r2SCAN+rVV10 gives one Kr atom in HfAl₂O₅ with an amorphous structure (at one cell's bottleneck, in a ring of 4 Al, 2 Hf and 6 O atoms, centred 1.14 Å from the nearest atom of the undisturbed glass, closest contact Kr to O 2.47 Å) (remark: not checked against measurements; a learned potential made the glass; bonds of the glass change; one of the path's saddles is unconfirmed, so the barrier may be too low; a lower path may be missing) a percolation barrier for permeation through the glass, measured from the free gas of 6.91 eV, a diffusion barrier (highest point on the lowest-barrier path through the glass, relative to the lowest-energy site) of 4.16 eV and a ZPE correction to the activation energy of permeation of 0.03 eV.
rev-vdW-DF2 on r2SCAN+rVV10 geometries predicts that one HF molecule in GeSe₂ with an amorphous structure (at one cell's bottleneck, in a ring of 13 Ge and 13 Se atoms, centred 2.9 Å from the nearest atom of the undisturbed glass, closest contact H to Se 2.40 Å) (remark: not checked against measurements; a learned potential made the glass) has a percolation barrier for permeation through the glass, measured from the free gas of -0.14 eV and a diffusion barrier (highest point on the lowest-barrier path through the glass, relative to the lowest-energy site) of 0.38 eV.